Calculated properties

YbPdZn, (001) thin film, thickness: approx. 8 Å by PBEsol → unit cell dimension a 4.220 Å, b lattice parameter 6.849 Å, average nearest-neighbor distance ⟨dNN⟩ 2.645 Å, out-of-plane distance between the outermost atoms 6.687 Å
V2In (space group I4/mmm) by r2SCAN → unit cell dimension a 3.185 Å, unit cell dimension c 9.389 Å, density 7.558 g/cc, average nearest-neighbor distance ⟨dNN⟩ 2.626 Å, shortest nearest-neighbor distance 2.496 Å
Zn2GaNO2 (space group Cmc2_1), Ge_Ga, 1 out of 6 by r2SCAN → unit cell dimension a 9.622 Å, b lattice parameter 5.606 Å, unit cell dimension c 5.246 Å, mean dopant-site bond length (CN = 4) 1.834 Å, atomic volume change ΔΩ/Ω0 0.765 %
Sc4C3 (space group I-43d) by r2SCAN → unit cell dimension a 7.219 Å; vs lab value: a = 7.208 Å (cubic, anti-Th3P4 type, metal-rich side, in equilibrium with Sc2C, diffraction)